Task: estimate the GGA-PBEsol result for a neutral As vacancy (site 4 of 5) in Al7P2As5 (Cm) (42-atom cell, from the pure elements).
Answer: E$_{f}$ 3.87 eV

Task: estimate the r2SCAN-L result for a neutral phosphorus vacancy defect (v$_{P}$) (site 2 of 2) in As1 Ga6 P2 Sb3 (P1) (vs. pure elements, 24 atoms/cell) (remark: doubtful: it includes the strain energy of another functional's geometry).
Answer: E$_{f}$ 2.72 eV

Q: What does GGA-PBEsol give for neutral interstitial lithium (Li$_{i}$) in Cs1 Fe1 Mo2 O8 (P$\bar{3}$) (vs. pure elements, 36 atoms/cell) (remark: not the ground state)?
A: The E$_{f}$ is -2.18 eV.

Q: What does GGA-PBEsol give for a neutral N vacancy (site 4 of 4) in GaAl3N4 (Cc) (32-atom cell, from the pure elements)?
A: The E$_{f}$ is 4.88 eV.

Task: estimate the PET-OMAD-S+D3(BJ) (machine-learned potential) result for a neutral mercury-on-cadmium antisite (Hg$_{Cd}$) (site 1 of 2) in Cd4 Hg1 Te5 (I$\bar{4}$m2) (vs. pure elements, 30 atoms/cell).
Answer: E$_{f}$ 0.48 eV

Task: estimate the r²SCAN result for a neutral copper-on-gallium antisite (Cu$_{Ga}$) in Cu1 Ga2 La1 Zn1 (I$\bar{4}$m2) (vs. pure elements, 25 atoms/cell).
Answer: E$_{f}$ 1.10 eV

Task: estimate the PET-MAD-S 1.6 (machine-learned potential) result for a neutral gallium vacancy defect (v$_{Ga}$) (site 1 of 3) in Ga3 La4 Sn1 (Pmm2) (vs. pure elements, 32 atoms/cell).
Answer: E$_{f}$ 2.08 eV

Q: What does PET-OMat-S (machine-learned potential) give for a neutral boron vacancy defect (v$_{B}$) in B1 N3 Zr4 (Pm$\bar{3}$m) (vs. pure elements, 32 atoms/cell)?
A: The E$_{f}$ is 0.80 eV.